DFT results

A (100) slab of hafnium germanate (P4/nbm) (7.6 Å thick film) was studied in DFT-HSE06, where its electron affinity (EA) equals 3.33 eV.

Within vdW-DF2, S substituting for Se in a sheet of Mg2SeI2 (1 in 7) is found to have an electron affinity (EA) of 3.84 eV.

Within r²SCAN+D4, a (110) slab of Cd2SSe (I-42d) (8.4 Å thick film) is found to have an electron affinity (EA) of 4.18 eV.

A sheet of Hf2TiS2Se4 (C2/m) (2 layers) was studied in r²SCAN-L, where its electron affinity (EA) equals 5.30 eV.

A (100) slab of Pb4Se3Te (Imm2) (9.3 Å thick film) was studied in DFT (LDA), where its electron affinity (EA) equals 4.21 eV.

Within DFT-HSE06, a (11-20) slab of 3R-copper aluminum oxide (10.0 Å thick film) is found to have an electron affinity (EA) of 2.30 eV.

The (100) surface of In4GaAs4Sb (Imm2) (8.6 Å film) was studied in AM05, where its electron affinity (EA) equals 3.80 eV.

Within DFT-HSE06, a (110) slab of BeCdSe2 (Pmc2_1) (13.5 Å thick film) is found to have an electron affinity (EA) of 3.47 eV.